First-principles data

- organosilica glass (SiCOH) with equimolar CH3 and Si (model composition Si22C22O33H66), one CO2 molecule, saddle-point configuration at one amorphous cell's bottleneck, nearest atom 1.48 Å from the bottleneck center in the gas-free matrix, minimum penetrant–matrix distance O–H 2.48 Å: r²SCAN+rVV10 (remark: the glass is a bond-switching model) highest harmonic eigenfrequency of the guest with the glass immobilised 2410 cm^-1, 2nd largest harmonic wavenumber of the guest species with the host immobilized 1360 cm^-1, 3rd highest guest harmonic frequency in the frozen-host approximation 630 cm^-1, rigid-host harmonic frequency ω of guest mode 4 (in descending order of frequency) 630 cm^-1, rigid-host harmonic frequency ω of guest mode 5 (in descending order of frequency) 150 cm^-1, rigid-host harmonic frequency ω of guest mode 6 (in descending order of frequency) 130 cm^-1
- SiH2I* → SiHI* + H* on the Si-terminated Mo3Si(110) surface: RPBE//rev-vdW-DF2 intrinsic activation energy of the surface step, from the adsorbed reactant 0.29 eV
- a-In–Ga–Zn–O with cation ratio In:Ga:Zn = 3:1:2, O atom (bonded to 1 In, 1 Ga and 1 Zn at 1.83 to 2.25 Å), undefected host, quenched structure no. 6: r²SCAN with semicore states (remark: such values missed their lab check; a learned potential made the glass) ¹⁷O C_Q 5.27 MHz
- GaN(10-10) with NH2 and H coadsorbed one per site on all first-layer Ga and N atoms respectively, band of the bend of NH bonded to three Ga (12 modes per cell), supercell cross-section 1.0 nm²: rev-vdW-DF2 intensity-weighted average harmonic wavenumber 993 cm^-1